- gaseous Ge(SiMe3)Cl3, name: trichloro(trimethylsilyl)germane: PBE0-D3(BJ)//ωB97X-D3(BJ) (remark: not checked against measurements) adiabatic ionization energy 8.96 eV, adiabatic electron affinity 1.21 eV, anion vertical detachment energy 3.02 eV